ScTaPbGe₃ (C2, monoclinic) by DFT (r2SCAN) (remark: doubtful: it includes the strain energy of another functional's geometry) => ΔH_mix relative to ScTaGe₄ (F222) and ScTaPb₄ (F222) 102.3 meV/atom